Computed values

GaAl (C2/m); r²SCAN; formation energy from the elements 0.09 eV atom⁻¹